Computed values

Crystal	Theory	Remark	Result
individual Ta atom on the (110) surface of Cu	transition-state theory on r2SCAN+rVV10	this method missed its lab check on barriers; the adatom is metastable, as it's lower once it enters or rearranges the surface; the prefactor is assumed, and may be tenfold off; only a scale, as the barrier is under 3 kT	site-exchange rate per path with a top-layer atom, 250 °C 2.3e+11 s⁻¹; site-exchange rate per path with a top-layer atom, 400 °C 4.1e+11 s⁻¹
Co monomer on Ru(0001) with a quarter of the first-layer atoms replaced by In	transition-state theory on PBEsol	not checked against measurements; the added element's arrangement is assumed; the prefactor is assumed, and may be tenfold off	site-exchange rate per path with a top-layer atom, 25 °C 6e-17 s⁻¹; site-exchange rate per path with a top-layer atom, 100 °C 3.7e-11 s⁻¹; site-exchange rate per path with a top-layer atom, 250 °C 0.00015 s⁻¹; site-exchange rate per path with a top-layer atom, 400 °C 0.66 s⁻¹
adsorbed Ru monomer on a pseudomorphic Ag double layer on Mo(110)	transition-state theory on RPBE with r2SCAN+rVV10's prefactor	not checked against measurements; the added element's arrangement is assumed; the prefactor is assumed, and may be tenfold off	site-exchange rate per path with a top-layer atom, 25 °C 360000 s⁻¹; site-exchange rate per path with a top-layer atom, 100 °C 9e+06 s⁻¹; site-exchange rate per path with a top-layer atom, 250 °C 3.5e+08 s⁻¹; site-exchange rate per path with a top-layer atom, 400 °C 2.7e+09 s⁻¹
single W adatom on W(110) with 25% of the surface-layer atoms replaced by Pt	transition-state theory on r2SCAN+rVV10	not checked against measurements; the added element's arrangement is assumed; the prefactor is assumed, and may be tenfold off	site-exchange rate per path with a top-layer atom, 25 °C 2.8e-08 s⁻¹; site-exchange rate per path with a top-layer atom, 100 °C 0.00028 s⁻¹; site-exchange rate per path with a top-layer atom, 250 °C 10 s⁻¹; site-exchange rate per path with a top-layer atom, 400 °C 3500 s⁻¹
isolated Ru adatom on the single-layer Ta0.75Ru0.25/Ta(110) surface alloy	transition-state theory on PBEsol with r2SCAN+rVV10's prefactor	not checked against measurements; the added element's arrangement is assumed; the prefactor is assumed, and may be tenfold off	site-exchange rate per path with a top-layer atom, 25 °C 0.43 s⁻¹; site-exchange rate per path with a top-layer atom, 100 °C 150 s⁻¹; site-exchange rate per path with a top-layer atom, 250 °C 110000 s⁻¹; site-exchange rate per path with a top-layer atom, 400 °C 4.5e+06 s⁻¹